## thermal ALD of Rh on Rh(100) from Rh(EtCp)(chd), then O3, then H2, doses: 10 Pa for 2 s then 100 Pa for 10 s then 100 Pa for 10 s, with 5 s purges, chd: 1,3-cyclohexadiene
a mean-field microkinetic model on r2SCAN+rVV10//rev-vdW-DF2 (worse than guessing on published processes) results
remark: this model missed its lab check; the model has no sink for the precursor's carbon, so any that stays limits growth; saturation is unsure, as dense layers rebuild the surface; no growth of Rh; that may be false, as this functional puts deposition too far uphill
net Rh atom uptake per ALD cycle at 100 °C: 0.00 atoms/nm²